Computed values

RPBE//r2SCAN+rVV10 run on bare InAs(110) surface, reaction Zn (adatom) + In (top layer) → Zn (top layer) + In (adatom) (an adatom's exchange into the top layer), 1.57 nm² cell (remark: not checked against measurements) finished: reaction energy = -0.32 eV
r2SCAN+rVV10//rev-vdW-DF2 run on dissociation of adsorbed CH2CH into adsorbed CH2C and H on the Co/Si-terminated CoSi(100) surface (remark: not checked against measurements; the slab's lower magnetic state isn't used) finished: energy change of the surface reaction, each species adsorbed on its own = 0.78 eV
RPBE//rev-vdW-DF2 run on reaction Ti(CH3CH(CH3)O)* + H* → Ti* + CH3CH(CH3)OH* on N/Ti-terminated TiN(100) (remark: this method puts whole depositions too far uphill) finished: energy change of the surface reaction, each species adsorbed on its own = 1.41 eV
RPBE//rev-vdW-DF2 run on the reaction cyclo[CH(SiI3)CHCHCHCH]* → (Cp)* + SiI3* on Si-terminated C54-TiSi2(111) (remark: not checked against measurements; the surface itself rearranges) finished: energy change of the surface reaction, each species adsorbed on its own = -0.77 eV
optB88-vdW//r2SCAN+rVV10 run on methylated a-SiO2 (SiOCH model) with 2.8 Si-CH3 and 1.4 OH per nm², reaction Ru(tmm)(CO)3 → Ru(tmm)(CO)2* + CO (Ru(tmm)(CO)3 = tricarbonyl(trimethylenemethane)ruthenium) at a full inhibitor layer of bis(dimethylamino)dimethylsilane (bound by SiMe2(NMe2)2 + H* → SiC4H12N* + C2H7N; 0.7 per nm²), 1.45 nm² cell (remark: not checked against measurements; one patch of a glass that a learned potential made; the slab may have a lower form) finished: E(separated products) − E(separated reactants) = 1.12 eV
RPBE//rev-vdW-DF2 run on CHC* dissociation to C2* + H* on O/Mo(110) with 14.3 O atoms/nm², 1.12 nm² cell (remark: not checked against measurements; the surface itself rearranges; the layer rearranges into a higher form than its reference, and a lower one may exist; an adsorbed atom has sunk below the surface; the search may have missed a lower arrangement of the layer) finished: energy change of the surface reaction, each species adsorbed on its own = 0.25 eV
rev-vdW-DF2 run on dissociation of adsorbed Ta(NH3)Br2 to adsorbed TaBr2 and NH3 on N-terminated ε-TaN(10-11) (remark: this method puts whole depositions too far uphill) finished: energy change of the surface reaction, each species adsorbed on its own = -0.34 eV
RPBE//r2SCAN+rVV10 run on bare bixbyite Y2O3(111), etch step HF(g) → F (on 3 Y) + H (on 1 O) (HF splitting its H-F bond, starting over Y and O), 1.94 nm² cell (remark: not checked against measurements) finished: reaction energy from the separated reactants to the product = -2.47 eV